{"compound": "substitutional Y on the W site with an adjacent H adatom in freestanding single-layer 2H-WS2", "method": "HSE06", "remark": "the same atoms are lower as another defect; not checked against measurements", "binding energy (neutral defects, energy cost of separating the pair) [eV]": 1.69}